First-principles data

MS1 gives La substituting for Hf in HfGeO4 (I41/a) (1 in 4) a net spin moment of the cell of 1 μB and a largest spin moment on one atom of 0.247 μB.